Simulation summary

Task: estimate the rSCAN result for HfSnPt₂Te₈ [#10].
Answer: density of states within about 0.4 eV of the Fermi level 0.307 states/eV per atom

Task: estimate the r²SCAN result for CuGa₂Te₄ [#42].
Answer: density of states within about 0.4 eV of the Fermi level 0.441 states/eV per atom

Task: estimate the r²SCAN result for Mg₂Ge₃ZnS₆ [#10] (at 3 gigapascals).
Answer: density of states within about 0.4 eV of the Fermi level 0.042 states/eV per atom

Q: What does GGA-PBEsol give for TiCoRhSi [Cmmm] (+1% biaxial strain in the (001) plane)?
A: The density of states within about 0.4 eV of the Fermi level is 0.649 states/eV per atom, the energy relative to the unstrained cell is 3.357 meV/atom and the mean in-plane stress, positive in tension is 4.453 GPa.

Task: estimate the GGA-PBEsol result for ordered AgAl₀.₇₅Ga₀.₂₅Te₂ [#8] (uniaxial [001] strain of -4.5%, laterally clamped).
Answer: density of states within about 0.4 eV of the Fermi level 0.101 states/eV per atom, energy relative to the unstrained cell 14.43 meV/atom and uniaxial stress, positive in tension -3.416 GPa

Task: estimate the BEEF-vdW result for Ru3Cu2Co7 [P3m1] (on the lattice of Ru3Al2Co7).
Answer: density of states within about 0.4 eV of the Fermi level 1.029 states/eV per atom, spin polarisation near the Fermi level -32.39 % and largest spin moment on one atom 1.667 μB

Task: estimate the OFR2 result for Fe₆Si₃N₂ [#166] (at 6 gigapascals).
Answer: density of states within about 0.4 eV of the Fermi level 0.783 states/eV per atom, spin polarisation near the Fermi level -15.42 % and largest spin moment on one atom 2.173 μB

Task: estimate the GGA-PBEsol result for TaCoNiGa [#131].
Answer: density of states within about 0.4 eV of the Fermi level 0.694 states/eV per atom, spin polarisation near the Fermi level -9.01 %, largest spin moment on one atom 0.739 μB and energy relative to the F-43m order -12.79 meV/atom

Task: estimate the GGA-PBEsol result for Ga2SbAs [P-6m2] (on the lattice of Al2SbAs).
Answer: density of states within about 0.4 eV of the Fermi level 0.416 states/eV per atom

Q: What does N12 give for ordered SnS₀.₆Se₁.₂Te₀.₂ [#156] (lattice parameters set to Pt₅S₃Se₆Te values)?
A: The density of states within about 0.4 eV of the Fermi level is 0.309 states/eV per atom.

Q: What does rSCAN give for PdCoSi₄ [#166]?
A: The density of states within about 0.4 eV of the Fermi level is 0.216 states/eV per atom.

Q: What does GGA-PBEsol give for Mn3Co2Pt3Ni4 [P2/m] (+1.12% shear strain between [100] and [010])?
A: The density of states within about 0.4 eV of the Fermi level is 1.263 states/eV per atom, the spin polarisation near the Fermi level is 7.52 %, the largest spin moment on one atom is 3.227 μB, the energy relative to the unstrained cell is 0.525 meV/atom and the shear stress is 1.252 GPa.